Computed values

1. SrV₂O₄ [C222₁]: r²SCAN+U B0 167 GPa
2. Ca3SnBr3 [Pm-3m]: r²SCAN, from the Fermi surface mean plasma energy ħω_p 2.29 eV
3. beryllium silicate (Be₂SiO₄) [I4̄2d], temperature: 300: Boltzmann equation in r²SCAN isotropic average of the lattice thermal conductivity tensor at 300 K (Boltzmann transport, r2SCAN meta-GGA) 85.20 W/m·K, lowest directional κL at 300 K (r2SCAN, phonon BTE) 84.32 W/m·K, lattice thermal conductivity anisotropy ratio κ_max/κ_min at 300 K (BTE, r2SCAN) 1.02, average phonon linewidth-to-frequency ratio at 300 K from the Boltzmann transport equation with r2SCAN 0.31 %, coherence fraction κC/(κP + κC) at 300 K from r2SCAN BTE calculations 0.73 %
4. tantalum carbosulfide (Ta₂CS₂) [P3m1]: HSE06+D3 computed bandgap 0.0 eV
5. Ag₂HgSiTe₄ [I4̄]: r2SCAN meta-GGA density 6.27 g/cm³, ΔE vs. competing phases -5 meV per atom, E_coh 2.63 eV per atom
6. Na₄PdAu₃ [Im3̄m]: r2SCAN meta-GGA median-to-maximum ratio of the plasma frequencies along the three principal axes 1, solar absorption efficiency of a flat surface 38 %, a* minus b* in the CIE L*a*b* colour space -9.0
7. YInTe4 [I4/mcm]: r²SCAN+rVV10 atomic volume 33 Å^3/atom
8. RuSi2 [P4/mmm], spin-orbit: if heavy: r2SCAN meta-GGA r2SCAN electron-phonon resistivity at 300 K in the lowest-resistivity direction, including any SOC correction 23.65 uOhm cm, r2SCAN electrical resistivity anisotropy ratio (max/min, including any SOC correction) 1.16, Ziman resistivity ρe-ph at T = 77 K (r²SCAN plus SOC correction, if any) 3.32 uOhm cm, (1/ρ)(dρ/dT) of the phonon-limited resistivity at 300 K in r2SCAN with any SOC correction 0.387 % per K, Drude momentum relaxation time of electrons at 300 K in r2SCAN, with any spin-orbit coupling correction included 13.0 fs, r2SCAN plasma energy including any spin-orbit correction 3.79 eV
9. LaGaAs₂ [Cmc2₁]: r2SCAN meta-GGA hydrostatic piezoelectric charge coefficient 3.3 pC/N, minimum principal converse piezoelectric coefficient d with the field along the polar axis -0.2 pC/N, largest shear piezoelectric strain constant 3.3 pC/N, maximum thickness-shear mode (TSM) coupling k² 0.2 %
10. ScSbTe₃ [Pnma]: r²SCAN+rVV10 atomic volume 32 Å^3/atom
11. Ruddlesden-Popper barium orthostannate [I4/mmm], (001) facet: r2SCAN meta-GGA specific surface energy 0.6 J/m²
12. Mg2HfRh2Ag [P4/mmm]: r2SCAN meta-GGA lowest principal value of ρe-ph at 300 K from the r2SCAN functional 7.33 uOhm cm, maximum-to-minimum directional resistivity ratio from the r²SCAN functional 2.12, r2SCAN electron-phonon resistivity at 77 K in the Ziman approximation 2.08 uOhm cm, phonon-limited temperature coefficient of resistivity α (r2SCAN, 300 K) 0.355 % per K, τ_Drude (300 K, r2SCAN) 18.5 fs, unscreened plasma frequency ωp from the r²SCAN functional 4.83 eV
13. Zn₃Ga₄N₆ [Pnnm]: HSE06 hybrid DFT computed bandgap 1.7 eV
14. aluminum arsenate (AlAsO₄) [I4₁md]: r2SCAN meta-GGA modulus of rigidity 152 GPa, E-modulus 375 GPa
15. ZrSn₂Se₄ [Pbam], (100) facet: r²SCAN+rVV10 specific surface energy 0.2 J/m²
16. Sc₆IrO₁₂ [R3̄]: HSE06, on the structure from r²SCAN, of the electrons alone, at long wavelengths optical anisotropy Δn 0.061, real part of the refractive index 2.288
17. Ga₃AsS₃ [Pmn2₁]: a fit to the RPA's screening (on r²SCAN's bands) range-separation parameter μ 1.23 Å⁻¹
18. Mg₂Ni₉Ge₈ [P3̄1m]: r2SCAN meta-GGA ΔE vs. competing phases 34 meV per atom, D(EF) 0.28 per eV per atom
19. TiMn₃B₄ [Pm]: r2SCAN meta-GGA density 5.85 g/cm³, ΔE vs. competing phases 128 meV per atom, E_coh 5.42 eV per atom, D(EF) 0.44 per eV per atom
20. VNiPt2 [I4/mmm]: r2SCAN meta-GGA largest atomic magnetic moment 1.04 μB, μ_0M_s 0.00 T, magnitude of the spin polarisation P at the Fermi energy 0.00 %, energy of the lowest non-ferromagnetic order relative to the ferromagnetic state -23.5 meV per magnetic atom
21. Ba2CuBi [Fm-3m]: r²SCAN+rVV10 formation energy -0.6 eV per atom
22. BiMnSbO₆ [P312]: r²SCAN+rVV10 atomic volume 13 Å^3/atom
23. Sr₂LuTaS₆ [P2₁/c]: HSE06 hybrid DFT formation energy -1.9 eV per atom
24. Mg₂AlO₂(BO₃) [Pbam]: r2SCAN meta-GGA computed bandgap 6.2 eV
25. CsCl-type PdIn, (111) facet: DFT (PBEsol) work function 4.5 eV
26. YGaN₂ [Fdd2]: r2SCAN meta-GGA magnetic moment 0.0 μ_B/atom
27. Li₂Rh₃As [P4/nmm]: r2SCAN meta-GGA lowest principal value of ρe-ph at 300 K from the r2SCAN functional 7.51 uOhm cm
28. LiNiAsO₄ [P2/c]: r²SCAN+U formation energy -1.5 eV per atom
29. MoRuP₂ [P6₃/mmc], (101̄2) facet: r2SCAN meta-GGA work function 4.8 eV
30. ZrAuIn [F4̄3m], temperature: 900, bands: hse06, carriers: holes, doping: 19: r²SCAN's bands fitted to HSE06's (with spin-orbit coupling) Eg used (HSE06+SOC) 0.58 eV
31. A15 Ta₃Ge: r²SCAN, with independent particles k (film, λ = 193 nm) 2.48, n (film, λ = 193 nm) 1.95, thickness giving an optical density (OD) of 3 at a wavelength of 193 nm 42 nm
32. Cs₃TaO₄ [P4̄3m]: PBE0 computed bandgap 4.4 eV